First-principles data

Task: estimate the rev-vdW-DF2 result for 5-layer WSe2 with AbA BcB AbA BaB AbA stacking (site letters run upward through the stack, cations lowercase and anions uppercase) (remark: not checked against measurements).
Answer: ΔV (electrostatic potential averaged over atomic sites, layer 2 − layer 1, counted from the bottom) -40.7 mV, ΔV (electrostatic potential averaged over atomic sites, layer 3 − layer 2, counted from the bottom) 50.5 mV, ΔV (electrostatic potential averaged over atomic sites, layer 4 − layer 3, counted from the bottom) 0.5 mV and ΔV (electrostatic potential averaged over atomic sites, layer 5 − layer 4, counted from the bottom) -9.7 mV

Task: estimate the rev-vdW-DF2 with spin-orbit coupling result for a 5-layer stack of WS2 in AbA BcB CbC AcA CbC stacking (site letters run upward through the stack, cations lowercase and anions uppercase) (remark: not checked against measurements).
Answer: ΔV (electrostatic potential averaged over atomic sites, layer 2 − layer 1, counted from the bottom) -51.9 mV, ΔV (electrostatic potential averaged over atomic sites, layer 3 − layer 2, counted from the bottom) 0.1 mV, ΔV (electrostatic potential averaged over atomic sites, layer 4 − layer 3, counted from the bottom) 60.2 mV and ΔV (electrostatic potential averaged over atomic sites, layer 5 − layer 4, counted from the bottom) -68.0 mV

Q: What does r²SCAN+rVV10 give for a 3-layer stack of GaS in AbbA BaaB AbbA stacking (site letters run upward through the stack, cations lowercase and anions uppercase) (remark: not checked against measurements)?
A: The ΔV (electrostatic potential averaged over atomic sites, layer 2 − layer 1, counted from the bottom) is 6.5 mV, the 2D electron density gained by layer 2 from layer 1 beneath it is -0.03 ×10¹² cm⁻², the ΔV (electrostatic potential averaged over atomic sites, layer 3 − layer 2, counted from the bottom) is -6.5 mV and the 2D electron density gained by layer 3 from layer 2 beneath it is 0.02 ×10¹² cm⁻².

Task: estimate the optB86b-vdW result for a 5-layer stack of MoS2 in AbA CaC AcA BaB AbA stacking (site letters run upward through the stack, cations lowercase and anions uppercase) (remark: not checked against measurements).
Answer: ΔV (electrostatic potential averaged over atomic sites, layer 2 − layer 1, counted from the bottom) 65.0 mV, ΔV (electrostatic potential averaged over atomic sites, layer 3 − layer 2, counted from the bottom) 1.3 mV, ΔV (electrostatic potential averaged over atomic sites, layer 4 − layer 3, counted from the bottom) 57.8 mV and ΔV (electrostatic potential averaged over atomic sites, layer 5 − layer 4, counted from the bottom) -7.8 mV